[derived from Eliashberg theory (on r2SCAN's linear response, with PBEsol's spin-orbit correction)] Nb4TaC4 [#87]: depairing current density without defects = 30 MA/cm²
[derived from Eliashberg theory (on r2SCAN's linear response, with PBEsol's spin-orbit correction)] eta-Sn4Au [#68]: depairing current density without defects = 19.1 MA/cm²